r2SCAN-D4//ωB97X-D3(BJ) gives the reactant adduct in the vapor-phase protolysis step MoO(CH3O)2Cl2 + CH3OH → MoO(CH3O)3Cl + HCl (S = 0) (remark: not checked against measurements) an enthalpy at 298 K relative to the separated reactants of -44.5 kJ/mol.
PW6B95-D3(BJ)//ωB97X-D3(BJ) gives the reactant complex of the gas-phase oxidative addition Rh(hfac)(CO) + H2O → RhH(hfac)(OH)(CO) (singlet; hfac: hexafluoroacetylacetonate) (remark: not checked against measurements) an enthalpy at 298 K relative to the separated reactants of -106.8 kJ/mol.